The reaction Al-O + CH3OH → Al-OCH3 + H-O of one molecule with one Al-O bond in LaAlO3 in the amorphous state (at one 1.75 Å bond picked as typical, with the attacked Al bonded to 4 O, and the leaving O to 2 Al and 2 La at angles of 85°, 121° and 126° to the bond, with the molecule beside it, before it reacts) was studied in r2SCAN+rVV10 (remark: a learned potential made the glass; other bonds change too), where its r(Al_attacked–O_leaving) equals 1.75 angstrom, its distance between the attacked Al and the O of the molecule equals 3.00 angstrom, its O(molecule)–H(transferred) distance equals 1.03 angstrom and its r(leaving O···transferred H) equals 1.47 angstrom.
Within r2SCAN+rVV10, the reaction Al-O + NH3 → Al-NH2 + H-O of one molecule with one Al-O bond in amorphous Al3O3N (at one 1.77 Å bond picked as typical, with the attacked Al bonded to 3 O and 1 N, and the leaving O to 3 Al at angles of 112° and 114° to the bond, in the product) (remark: a learned potential made the glass; other bonds change too; the attacked bond doesn't fully break) is found to have a r(Al_attacked–O_leaving) of 1.95 angstrom, a distance between the attacked Al and the N of the molecule of 1.95 angstrom, a N(molecule)–H(transferred) distance of 3.62 angstrom and a r(leaving O···transferred H) of 0.98 angstrom.